Calculated properties

hexagonal LiNaCO<sub>3</sub> (space group #194) / GW (G0W0@HSE06) / calculated band gap: 6.20 eV
tetragonal Al<sub>3</sub>CuRh<sub>2</sub> (space group #123) / OFR2 / calculated band gap: 0.00 eV
HfZrN2O (space group I4mm), (100) surface, 6.0 Å film / DFT (LDA) / calculated band gap: 2.19 eV
AgTeI (space group C2/m), (100) surface, 10.9 Å film / DFT-r2SCAN / calculated band gap: 0.49 eV